First-principles data

InAlPSb in P3m1 was studied in PET-MAD-S 1.6 (machine-learned potential), where its average volume per atom equals 27 Å^3/atom.

A (1 0 0)-oriented surface of PtNi3 in C2/m (12.7 Å slab) was studied in PBEsol, where its net magnetization equals 0.6 μ_B/atom.

Within PET-OMat-S (machine-learned potential), the point defect Cr_W (site 3 of 4) in W2S3Se in Pmm2 (sublattice concentration 1/8) (remark: doubtful: it includes the strain energy of another functional's geometry) is found to have a substitutional energy of 0.6 eV.

A (0 0 1)-oriented surface of Hf2TiC3 in Immm (4.8 Å slab) was studied in r2SCAN (remark: doubtful: it includes the strain energy of another functional's geometry), where its specific surface energy equals 3.9 J m⁻².

Within AM05, the point defect Ga_Si in MoGeSi in I4mm (sublattice concentration 1/9) (remark: doubtful) is found to have an electronic DOS in a window of about ±0.4 eV centered on the Fermi energy of 0.206 states/eV per atom.

Within revPBE, wurtzite AlAs in P63mc is found to have a shear modulus (VRH average) of 38.42 GPa, a VRH Young's modulus of 96.16 GPa, an elastic stiffness coefficient c11 of 120.7 GPa, an elastic stiffness coefficient c12 of 42.31 GPa, an elastic stiffness coefficient c13 of 29.28 GPa and an elastic stiffness coefficient c33 of 136.9 GPa. In the lab, AlAs (F-43m) shows a shear modulus of 44 GPa and a Young's modulus of 116 GPa.

The point defect O_i^{0} in Sn3GeO8 in Immm (simulation box of 24 atoms) was studied in HSE06@PBE, where its calculated largest energy gap near the Fermi level equals 2.846 eV and its calculated energy gap between occupied and unoccupied states equals 2.846 eV.

Within PET-OMat-S+D3(BJ) (machine-learned potential), a sheet of BiSb3S3Te3 in Cm (1 layer) is found to have an E_form of -0.2 eV atom⁻¹.

Within PBE, Bi substituting for Mg in MgAl2HfO6 in Imm2 (1 in 4) is found to have a substitutional energy of 5.8 eV.

Within PET-OMAD-S (machine-learned potential), SnSiGe4C6 in Cm is found to have an average volume per atom of 12 Å^3/atom.

The point defect V_Si^{0} (site 2 of 6) in SiGe in Cm (simulation box of 36 atoms) was studied in PBEsol, where its average nearest-neighbor outward relaxation at the defect site equals -0.291 Å and its maximum atomic displacement in the host lattice equals 0.332 Å.

The point defect Pd_Au^{0} in PdAu in R-3m (simulation box of 32 atoms) was studied in r2SCAN (remark: doubtful), where its electronic DOS in a window of about ±0.4 eV centered on the Fermi energy equals 0.663 states/eV per atom.

The point defect S_i^{0} in pyrite copper disulfide (simulation box of 24 atoms) was studied in LDA, where its electronic DOS in a window of about ±0.4 eV centered on the Fermi energy equals 0.428 states/eV per atom.

Within PBEsol, In2Ga2P2SbAs in Cm is found to have a frequency of the highest optical mode at Γ in the computed cell of 337.5 cm^-1 and a ΔH_mix relative to InGaPSb (Cm) and InGaPAs (Cm) of 32.87 meV per atom.

A two-dimensional structure of HfTe2 (hafnium ditelluride) in P-3m1 (2 ML) was studied in PBE+D3(BJ), where its WF equals 4.8 eV.

The point defect C_N in a sheet of BN (boron nitride) (doped with 25% carbon) was studied in PBE, where its ionization potential (IP) equals 5.5 eV.